First-principles data

Crystal & Space group & System & Theory & Remark & Result \\
\hline
(Zn, O)-codoped GaN in the layered hexagonal structure (buckling fixed at zero, 2.08% cation and 2.08% anion substitution, respectively) & - & zero stress, one Ga$_{47}$ZnN$_{47}$O special quasirandom structure (SQS) & r²SCAN & not checked against measurements & energy relative to the wurtzite phase 482.0 meV per formula unit \\
HfZrO4 & P21 & As on Hf's site, an ordered alloy & r²SCAN & - & distance from the As atom to its nearest neighbour, O (charge +1) 1.80 Å; displacement of the As atom from the lattice site (charge +1) 0.29 Å; distance from the As atom to its nearest neighbour, O (charge -1) 1.85 Å; displacement of the As atom from the lattice site (charge -1) 0.36 Å \\
Th impurity at the Σ5 (310)[001] symmetric tilt grain boundary in face-centered cubic Ir & - & substitutional at the most compressed Ir site, one solute per 0.94 nm² & r²SCAN & this method missed its lab check & segregation energy from a substitutional site in bulk Ir (negative if bound) -0.84 eV \\
a shorted capacitor of wurtzite GaN (0001) between Ti-ended TiN(111) electrodes & - & 8 cation planes thick, rock-salt TiN strained to fit the film, abrupt single-domain model & self-consistent HSE06 on r2SCAN+rVV10 geometries & the same calculation in HSE06 missed its lab check; the electrode is strained by up to 6.6%; carriers spilled into the film in r2SCAN+rVV10, so barriers and fields reflect a pinned band edge, not the interface; in GaN, electron barriers came out too high and hole barriers too low; a hybrid is unreliable in the metal & electron barrier (interface that the polarization points away from) 0.15 eV; electron barrier (interface that the polarization points toward) 1.11 eV; hole barrier (interface that the polarization points away from) 3.09 eV; hole barrier (interface that the polarization points toward) 2.14 eV \\
hydroxylated wurtzite ZnO(0001) with 5.6 bridging OH per nm², after adsorbing 3.7 HF per nm² & - & removal of one surface atom as ZnF2(g), cell area 1.08 nm² & rev-vdW-DF2//r2SCAN+rVV10 & not checked against measurements; a rebuilt layer, which a real surface needn't reach; an upper bound; the polar slab has an unscreened field & removal energy (at the easiest site found, with any ligands taken from the surface) 3.98 eV \\
gas-phase reaction HfCpBr3 → HfCpBr2 + Br & - & - & a collision-limit estimate on ωB97M-V//PBE0-D3(BJ) & not checked against measurements & log10 of an upper bound on the high-pressure rate constant in s⁻¹ (200 °C) -28.3; log10 of an upper bound on the high-pressure rate constant in s⁻¹ (300 °C) -20.4; log10 of an upper bound on the high-pressure rate constant in s⁻¹ (400 °C) -14.9 \\
amorphous In-Ga-Zn-O (In:Ga:Zn = 1:1:4) & - & O vacancy (charge +1; the missing O was bonded to 1 In and 3 Zn; nearest metals Zn at 1.7 Å, Zn at 1.7 Å, Zn at 1.9 Å, In at 2.4 Å and Ga at 3.6 Å) & r²SCAN & not checked against measurements; a learned potential made the glass; this form is never the stable one in HSE06 & standard deviation of the whole ESR pattern from In, Ga and H hyperfine splittings 8.5 mT; standard deviation of the whole ESR pattern from In, Ga and H hyperfine splittings (without the nucleus that adds most) 6.8 mT; participation ratio of the spin (as a share of a cell of about 160 atoms) 0.077 \\
3C-SiC (space group F-43m) doped with 3.0×10²¹ cm⁻³ As occupying 6.25% of the C sites & - & neutral dopants arranged periodically, fixed undoped r2SCAN cell, without spin-orbit interaction & HSE06 on r2SCAN geometries & not checked against measurements & band velocity relative to the undoped band's (corrected for the array's band folding, at the Fermi surface) 1.06; spectral weight kept by the unfolded band (at the Fermi surface) 81 %; share of the band on As (at the Fermi surface) 5.1 %; share of the band on the replaced atom before doping (at the Fermi surface) 1.5 % \\
the gas-phase reaction Sc(dmp)3 → Sc(dmp)2 + dmp & - & dmp: 3-dimethylaminopropyl & PBE0-D3(BJ) & - & Sc-C distance to the leaving ligand in the reactant 2.275 Å; Sc-N distance to the leaving ligand in the reactant 2.678 Å; total Wiberg-Mayer bond order to the leaving ligand 0.78; Bader charge on the leaving ligand in the reactant -0.67 e; electronic dissociation energy to unrelaxed fragments 392 kJ/mol \\
In(CH3)3 adsorbate on the bare Ru(0001) surface & - & coverage 0.99 per nm², reacted: split into InCH3 (on Ru) and 2 × CH3 (on Ru), 2 In-C bonds opened & r2SCAN+rVV10 & this method missed its lab check & reactive adsorption energy from the gas (negative if exothermic) -4.24 eV \\
amorphous SiO$_2$ surface with 4.1 OH groups per square nanometer & - & reaction O-H* + SiMe(OMe)3 → O-SiMe(OMe)2* + MeOH (first ligand exchange), simulation cell of area 1.45 nm² & r2SCAN+rVV10 & one patch of a glass that a learned potential made & zero-point correction to the activation barrier (from the adsorbed state) -0.05 eV; zero-point correction to the transition-state energy (relative to the separated reactants) -0.02 eV; zero-point correction to the adsorption energy before reaction 0.03 eV; zero-point correction to the reaction energy (from the separated reactants to the separated products) -0.01 eV \\
surface-hydroxylated m-HfO$_2$(-111) (2.3 OH_t and 2.3 OH_br per nm²) & - & Cl atom (bonded to Ti; one of 2 alike) of intact adsorbed TiCl4, coverage = 0.76/nm2 & r2SCAN ΔSCF on r2SCAN+rVV10 geometries & its lab check passed, but had no case like this; a bond of the surface opens & core-level Cl 2p3/2 binding energy (from the vacuum level of the adsorbate-free surface, calibrated to one measured line) 203.70 eV \\
surface step AlF* + H* → Al* + HF* on the Al/Ni-terminated NiAl(110) surface & - & - & RPBE//rev-vdW-DF2 & this method puts whole depositions too far uphill & reaction energy (each species adsorbed separately) 2.36 eV \\
thermal ALD of NiSi2 on Si-terminated NiSi2(111) from Ni(tmeda)Cl2, then SiH2I2 & - & doses: 10 Pa for 2 s then 100 Pa for 10 s, with 5 s purges, tmeda: tetramethylethylenediamine & a mean-field microkinetic model on optB88-vdW//rev-vdW-DF2 (worse than guessing on published processes) & this model missed its lab check; growth from the precursor alone may be false; the model has no sink for the precursor's carbon, so any that stays limits growth; saturation is unsure, as dense layers rebuild the surface; self-limited growth, off the film's composition & net Ni growth per cycle (300 °C) 0.42 atoms/nm²; net Si growth per cycle (300 °C) 0.20 atoms/nm²; net Ni growth per cycle (400 °C) 2.7 atoms/nm²; net Si growth per cycle (400 °C) 1.1 atoms/nm² \\
TiN(001)/a-SiO$_2$/TiN(001) stack with 1.7 extra O atoms per nm² & - & Ti atom (bonded to 4 N at 2.08 to 2.12 Å; 2.1 Å from the defect's centre; 2.1 Å into the electrode from the electrode's outer plane) at an N vacancy (4.2 Å into the electrode from the electrode's outer plane) in a stack & LAK ΔSCF on r2SCAN geometries & atoms' shifts narrowly missed their lab check; one small model of the interface & core-level Ti 2p3/2 binding energy (from the Fermi level, calibrated to one measured line) 454.35 eV; core-level Ti 2p binding-energy shift (relative to the mean line inside the electrode without the defect) -0.62 eV \\
one oxygen atom introduced into the amorphous Ru$_{37}$Ta$_{37}$N$_{26}$ structure & - & no ZPVE, mean of per-cell values & PBEsol on rescaled r2SCAN geometries & not checked against measurements; an unconverged hop may be higher; for H in metallic glasses such barriers are mostly above the measured ones; a learned potential made the glass & activation energy of permeation (per atom, from triplet O2 gas) -0.93 eV; activation energy of diffusion 2.38 eV \\